Calculated properties

| Formula | System | Theory | Remark | Result |
|---|---|---|---|---|
| O_i in a-In-Ga-Zn-O (In:Ga:Zn = 4:2:3) | charge -2, as an oxide ion, with O bonded to Zn at 1.95 Å, Ga at 1.99 Å, In at 2.11 Å, In at 2.57 Å | r2SCAN | a learned potential made the glass | highest harmonic wavenumber of the defect's atoms, with the host held 601 cm-1; Bader charge of that O -1.31 e |
| Cl_O in amorphous Ga-Zn oxide (Ga:Zn = 1:1) | charge -1, as a chloride ion, with two electrons trapped near it, with Cl bonded to Zn at 2.43 Å, Zn at 2.52 Å, Zn at 2.56 Å, Zn at 2.64 Å | r2SCAN | a learned potential made the glass; the ion has left its site, so it's more like an interstitial near a neutral vacancy | highest harmonic wavenumber of the defect's atoms, with the host held 229 cm-1; Bader charge of that Cl -0.67 e |
| substitutional nitrogen impurity (N_O) in low-density (4.75 g cm⁻³) amorphous InGaZnO4 | charge -1, as a nitride ion, with N bonded to Ga at 1.83 Å, Zn at 1.88 Å, Zn at 2.00 Å, In at 2.38 Å | r2SCAN | a learned potential made the glass | highest harmonic wavenumber of the defect's atoms, with the host held 760 cm-1; Bader charge of that N -1.55 e |
| O-site F dopant in amorphous InGaZnO (In/Ga/Zn = 1/1/4) | charge -1, as a fluoride ion, with two electrons trapped near it, with F bonded to Ga at 1.88 Å, Zn at 2.08 Å, In at 2.58 Å | r2SCAN | a learned potential made the glass; in a larger cell the conduction band may take its electrons | highest harmonic wavenumber of the defect's atoms, with the host held 437 cm-1; Bader charge of that F -0.81 e |
| O_i in a-In-Ga-Zn-O (In:Ga:Zn = 1:1:2) | charge -2, as an oxide ion, with O bonded to Zn at 1.97 Å, Zn at 2.02 Å, Zn at 2.03 Å, In at 2.23 Å | r2SCAN | a learned potential made the glass | highest harmonic wavenumber of the defect's atoms, with the host held 538 cm-1; Bader charge of that O -1.31 e |
| interstitial F in amorphous In-Ga-Zn oxide (In:Ga:Zn = 2:1:1) | charge -1, as a fluoride ion, with F bonded to In at 2.26 Å, In at 2.44 Å, In at 2.47 Å | r2SCAN | a learned potential made the glass | highest harmonic wavenumber of the defect's atoms, with the host held 288 cm-1; Bader charge of that F -0.82 e |
| interstitial F in amorphous In-Ga-Zn oxide (In:Ga:Zn = 1:3:2) | charge -1, as a fluoride ion, with F bonded to Zn at 2.03 Å, Ga at 2.03 Å | r2SCAN | a learned potential made the glass | highest harmonic wavenumber of the defect's atoms, with the host held 346 cm-1; Bader charge of that F -0.81 e |
| F_O in amorphous In-Ga oxide (In:Ga = 2:1) | charge -1, as a fluoride ion, with two electrons trapped near it, with F bonded to Ga at 1.96 Å, In at 2.18 Å, In at 2.47 Å | r2SCAN | a learned potential made the glass; in a larger cell the conduction band may take its electrons | highest harmonic wavenumber of the defect's atoms, with the host held 399 cm-1; Bader charge of that F -0.81 e |